Simulation summary

At the DFT-r2SCAN level, an In atom (neighbours O at 2.09, 2.11, 2.17, 2.19 and 2.24 Å; nearest metal Ga at 2.93 Å; 2.75 Å from the defect) at interstitial H (charge 0; as H on metal; nearest metals Zn at 1.7 Å, Ga at 2.4 Å, In at 2.7 Å, Zn at 2.8 Å and Ga at 2.9 Å) in amorphous InGaZnO4 (remark: a learned potential made the glass; the structure isn't a minimum in HSE06; this method's Ga and In couplings were 30 to 70% too small in two measured radicals; the isotropic part lacks core polarization; this form is never the stable one in HSE06) shows an isotropic hyperfine parameter a for In-115 of -49.1 MHz, a ¹¹⁵In A-tensor principal value (smallest by absolute value) of -47.6 MHz, a ¹¹⁵In hyperfine coupling tensor principal component (intermediate in magnitude) of -48.2 MHz and a principal value of A(¹¹⁵In) with the largest magnitude of -51.6 MHz.

At the rev-vdW-DF2 level, Al(2,4-pentanedionato)(CH₃)₂ adsorbed on the (321) face of Mo (acac: acetylacetonate) (remark: some starts fell apart, so it may be short-lived) shows a change in zero-point vibrational energy (ZPVE) upon adsorption of -0.05 eV, a net Bader charge of the adsorbate of -1.06 e, an adsorbate-induced work function change, one adsorbate per 1.67 nm² of -0.42 eV and a highest-frequency harmonic mode of the adsorbate of 3068 cm-1.

According to r2SCAN+rVV10, Mo(CO)6 adsorbed on bare α-quartz SiO2(0001), closed by siloxane bridges (coverage 0.70 per nm², intact) (remark: not checked against measurements) has an adsorption energy E_ads (negative = exothermic) of -0.37 eV.

According to harmonic transition-state theory on rev-vdW-DF2, the reaction Ru(acac)(CO)2* → Ru(acac)(CO)* + CO* on Ru(10-15) (acac: acetylacetonate) (remark: this method missed its lab check on barriers; the barrier may be too low, as DFT didn't follow the whole path) has a decadic logarithm of the forward rate coefficient in s⁻¹ at 200 °C of 8.8, a decadic logarithm of the forward rate coefficient in s⁻¹ at 300 °C of 9.2, a decadic logarithm of the forward rate coefficient in s⁻¹ at 400 °C of 9.5 and a log10 of the reverse rate coefficient in s⁻¹ per surface site at 300 °C, for unit coverages of the reacting species of 4.7.

At the DFT-PBEsol level, an α-In₂Se₃-structured In₂S₃ single layer (in a form that is polar, but stacked as AbBaC, on the polar form's lattice) (remark: not checked against measurements) shows an energy relative to the polar form of 6.29 meV per 5-atom cell.

According to CCSD(T)//ωB97X-D3(BJ), the gas-phase dissociative ionization e⁻ + AlF3(NHMe2) → AlF3⁺ + HNMe2 + 2 e⁻ (remark: not checked against measurements) has a thermodynamic energy threshold E_thr at 0 K of 16.51 eV.

According to DD-PBE0 on HSE06 geometries, the (C_Si + Au_Si) complex in diamond cubic silicon (net charge 0, electron spin 1/2, roughly Cs local symmetry) has a total gold spin population of 0.17 electrons, a total carbon spin population of 0.02 electrons and a total silicon spin population of 0.82 electrons.

According to r2SCAN (VASP), Hf_Au at the (111) intrinsic stacking fault in Au (gold) (Fm-3m) has a QTAIM charge of Hf in the site adjacent to the fault plane of 2.0 e, a closest hafnium–gold contact at the position nearest the plane of the fault of 2.891 angstrom, a Hf off-site displacement (site nearest the fault plane) of 0.01 angstrom, a Bader charge of Hf far from the fault of 2.0 e, a shortest nearest-neighbour distance d(Hf–Au) at a site remote from the fault of 2.890 angstrom and a Hf off-site displacement (far from the fault plane) of 0.00 angstrom.

At the DFT-r2SCAN level, a Znᵢ center in trigonal LN (remark: a lower state may be missing) shows a N_unpaired (q = +1) of 1.

At the binary-encounter-Bethe (BEB) theory on Hartree-Fock orbitals with an ωB97M-V threshold level, gaseous W(CO)(NH3) (name: ammine(carbonyl)tungsten) (remark: not checked against measurements; Hartree-Fock's electronic state may differ from DFT's) shows a peak value of the total electron ionisation cross-section Q_ion of 12.4 Å² and an electron energy at the ionization cross section maximum of 66 eV.

At the DFT-r2SCAN level, wurtzite AlN with Mg on 4.17% of the cation sites and O on 4.17% of the anion sites (relaxed lattice parameters and positions (zero stress), one Al₄₆Mg₂N₄₆O₂ SQS, no configurational averaging) (remark: not checked against measurements) shows a lattice constant a of 3.115 angstrom and a unit-cell edge c of 4.983 angstrom.

At the r2SCAN+rVV10//rev-vdW-DF2 level, atomic H adsorbed on Si-terminated C54-TiSi2(111) precovered with 3.7 N(CH3)2 per nm² (1.36 nm² of surface per periodic cell) (remark: the same calculation in rev-vdW-DF2 missed its lab check on clean surfaces) shows an E_form (ref. H₂(g)) of -0.46 eV and a coverage-induced change in adsorption energy from the clean surface (positive if weaker) of -0.15 eV.

According to DFT (LDA), wurtzite AlN doped with 8.33% B on the cation sites ((0001) film, +1% biaxial strain, Al₄₄B₄N₄₈ SQS cell, homogeneous polarization switching via the h-BN-like structure) (remark: the same calculation in r2SCAN+rVV10 missed its lab check; real films switch at far lower fields) has an intrinsic coercive field from the maximum slope of the switching path, forward of 31.5 MV/cm and an Ec,int from the path's maximum slope, backward direction of 31.4 MV/cm.

According to PBEsol on r2SCAN geometries, La on Ti's site (0.5 Å outside the electrode's outer plane; nearest its centre are La at 0.0 Å, O at 2.2 Å and N at 2.3 Å) in a stack of m-phase HfO₂(010) film between TiN(001) contacts with 3.7 added oxygen atoms per square nanometer (remark: atoms' shifts narrowly missed their lab check; one small model of the interface) has an initial-state Ti 2p BE with the defect minus that without it, for one atom 3.0 Å from the defect center of 0.11 eV, an initial-state Ti 2p BE with the defect minus that without it, for one atom 3.1 Å from the defect center of -0.03 eV, an initial-state Ti 2p BE with the defect minus that without it, for one atom 3.2 Å from the defect center of -0.17 eV, an initial-state Hf 4f BE with the defect minus that without it, for one atom 3.2 Å from the defect center of -0.40 eV, an initial-state Ti 2p BE with the defect minus that without it, for one atom 3.3 Å from the defect center of -0.02 eV and an initial-state ΔBE(Ti 2p) due to the defect (avg. of 3 atoms, 3.4 Å from defect center) of 0.12 eV.

According to DFT-r2SCAN, S substitution for Al at the (112)[1-10] symmetric tilt GB in CuAl₂ (θ phase) (substitutional at an Al site 1.2 Å from the GB plane, one solute per 0.83 nm²) (remark: not checked against measurements) has a solute binding energy relative to a substitutional site in bulk CuAl₂, negative if bound of -0.25 eV.

According to B2GP-PLYP-D3(BJ)//ωB97X-D3(BJ), the gas-phase dissociative ionization e⁻ + BCl2(OSiMe3) → BCl(OSiMe3) + Cl⁺ + 2 e⁻ (remark: not checked against measurements) has a thermodynamic energy threshold E_thr at 0 K of 17.97 eV.

At the DFT-r2SCAN level, iridium vacancy (V_Ir) diffusion in IrO₂ (iridium dioxide) (P4₂/mnm) (matrix self-diffusion) (remark: not checked against measurements; a lower path may be missing; activation energies built on it missed their lab check) shows a migration barrier in all three dimensions of 4.90 eV.

At the PBEsol on r2SCAN+rVV10 geometries level, a free-standing (111) film of 5 cation layers cut from cubic P-43m HfO2 (with 2 × (O replaced by NH) on each face per 44 Å² cell) (remark: not checked against measurements; the film left that phase as it relaxed, and what it became depends on the search) shows a slab excess energy over the bulk crystal and isolated NH₃ and H₂O at 0 K, divided by the combined area of both faces of 1.761 J m⁻² and a relative energy (references: monoclinic P21/c bulk, free NH₃ and free H₂O, 0 K) of 643.8 meV per cation.

According to DFT-PBEsol, wurtzite AlN with Sr on 12.5% of the cation sites and Sn on 12.5% of the cation sites (stress-free, one quasi-random Al36Sr6Sn6N48 cell, single domain) (remark: not checked against measurements) has a C11 of 272 GPa, a C12 of 116 GPa, a C13 of 96 GPa, a C33 of 271 GPa and a C44 of 76 GPa.

At the HSE06 on r2SCAN geometries level, an O atom (neighbours Ga at 1.85 Å (which has 4 O), Zn at 1.99 Å (4 O), In at 2.07 Å (4 O); 2.1 Å from the defect) at an O vacancy (charge +2; the missing O was bonded to 2 In and 1 Zn; nearest metals In at 2.5 Å, In at 2.5 Å, Zn at 2.6 Å, Ga at 2.7 Å and Ga at 3.4 Å) in amorphous 2:1:1 indium-gallium-zinc oxide (remark: such values missed their lab check; a learned potential made the glass) shows a ¹⁷O NMR quadrupolar coupling parameter C_Q of 5.14 MHz and a ηQ of 0.23.

At the r2SCAN+rVV10//rev-vdW-DF2 level, the reaction Ti(CH3CH(CH3)O)(NH3)* → Ti(CH3CH(CH3)O)(NH2)* + H* on N/Ti-terminated TiN(100) (remark: this method puts whole depositions too far uphill) shows a ΔrE for separately adsorbed species of -1.14 eV.

At the DFT-r2SCAN level, wurtzite AlN with Mg on 16.7% of the cation sites and Ta on 8.33% of the cation sites ((0001) film at -2% biaxial strain, one quasi-random Al36Mg8Ta4N48 cell, uniform polarization reversal through the layered hexagonal structure) (remark: the same calculation in r2SCAN+rVV10 missed its lab check; real films switch at far lower fields) shows an intrinsic coercive field from the maximum slope of the switching path, forward of 39.9 MV/cm and an Ec,int from the path's maximum slope, backward direction of 38.5 MV/cm.

According to HSE06 (relaxed in HSE06), a-InGaZnO (In:Ga:Zn = 5:1:3) with one O atom replaced by F (O site with d(O–Zn) = 2.06 Å and d(O–In) = 2.09, 2.12, 2.46 Å in the defect-free cell) (remark: a learned potential made the glass; not checked against measurements; one site in one model) has a (+/-) CTL below the CBM of -0.85 eV.

According to DFT-r2SCAN, a Ga atom (bonded to 4 O; 3.82 Å from the defect) at an O vacancy holding two H (charge +2; as one H on metal and a hydroxyl; the missing O was bonded to 2 Ga and 1 Zn; nearest metals Ga at 1.4 Å, Zn at 1.9 Å, Ga at 2.3 Å, Zn at 3.6 Å and Zn at 3.6 Å) in amorphous Ga-Zn oxide (Ga:Zn = 1:5) (remark: not checked against measurements; a learned potential made the glass; includes a lasting rearrangement of the glass; without the cell's charged background, about 0.2 eV higher per unit of positive charge; with the core hole its sign may differ) has an initial-state contribution to the Ga 1s binding energy shift from the average over Ga atoms in the defect-free film of 0.22 eV and an initial-state gallium 1s core-electron binding energy minus that of the same atom without the defect of -0.02 eV.